First-principles data

At the PET-MAD-S 1.6 (machine-learned potential) level, Lu3InS [Pm-3m] shows a ΔE$_{f}$ of -0.95 eV/atom.
At the HSE06+D3(BJ) level, NaZnCl3 [Cmc21] shows a calculated bandgap of 5.65 eV.
At the DFT-r2SCAN level, AlGaP$_{2}$ [P3m1] shows a length of lattice vector a of 3.852 angstrom, a c of 6.344 angstrom, a volumetric mass density of 3.232 g/cm³, a nearest-neighbor distance averaged over all atoms of 2.363 angstrom, a shortest Ga–X distance (X in the first shell) of 2.365 angstrom and a largest Ga–ligand distance in the first coordination shell of 2.371 angstrom.
At the DFT-r2SCAN level, NaK$_{2}$As [F-43m] shows an effective mass of electrons of 0.15 m₀.
According to DFT-r2SCAN, V3PtN [Pmmm] has a ΔE$_{f}$ of -0.82 eV/atom.
At the DFT-PBEsol level, Mo2CuAl9 [P312] (remark: without LO-TO splitting) shows a highest Γ-point phonon frequency of 392 cm^-1.
According to DFT (LDA), CdIn2S4 [I-42m] has a calculated bandgap of 1.13 eV. Experiment gives CdIn2S4 (spinel, Fd-3m) a band gap of 2.2 eV (298 K, indirect).
According to DFT-r2SCAN, TlZnCsCl$_{4}$ [I4mm] has a reciprocal of the direction-averaged inverse hole effective mass of 1.916 m₀.
At the SevenNet-l3i5 (machine-learned potential) level, MgPdF6 [Fm-3m] shows a VRH shear modulus G of 27.65 GPa, an isotropic Young's modulus in the Voigt–Reuss–Hill (VRH) scheme of 74.00 GPa, an elastic stiffness c11 of 164.4 GPa, an elastic stiffness c12 of 31.97 GPa, an elastic stiffness c44 of 13.99 GPa and a VRH Poisson's ratio of 0.338.
At the DSH+SOC level, ZrHfO$_{4}$ [Pc] (+0.5% biaxial strain in the (001) plane) shows a calculated E$_{g}$^dir of 6.871 eV.
At the DFT-r2SCAN level, CuAlSe2 [P63/mmc] shows a volumetric mass density of 4.697 g/cm³, a nearest-neighbor distance averaged over all atoms of 2.327 angstrom, a length of lattice vector a of 3.748 angstrom, a c of 14.44 angstrom and an average distance from the Se site to its 4 nearest neighbors of 2.479 angstrom. Experimentally, CuAlSe2 (chalcopyrite, I-42d) has a density of 4.7 g/cm³.
According to PET-MAD-S 1.6 (machine-learned potential), InPdZr$_{6}$ [Pm-3] has a lowest ω$_{opt}$(Γ) (< 0 if imaginary) of 97.91 cm^-1.
At the PET-OMat-S (machine-learned potential) level, Sn$_{3}$Ir$_{2}$Sc$_{3}$ [P-62m] shows a mean atomic volume of 20.3 Å^3/atom.
At the DFT-PBEsol level, CdAgPdBa [R3m] shows a density of states N(E) averaged over approximately E$_{F}$ ± 0.2 eV of 0.456 states/eV per atom, a mean carrier speed at the Fermi energy of 5.909 10⁵ m/s, a VRH shear modulus G of 19.96 GPa, an isotropic Young's modulus in the Voigt–Reuss–Hill (VRH) scheme of 52.36 GPa, an elastic stiffness c11 of 96.45 GPa and an elastic stiffness c12 of 48.80 GPa.
At the DFT-r2SCAN level, CuSbSe [Pnma] shows a mean atomic volume of 24.8 Å^3/atom.
At the DFT-r2SCAN level, SnCd$_{2}$SiP$_{4}$ [I-4] (+2.4% biaxial strain in the (110) plane) shows a lowest ω$_{opt}$(Γ) (< 0 if imaginary) of 64.20 cm^-1.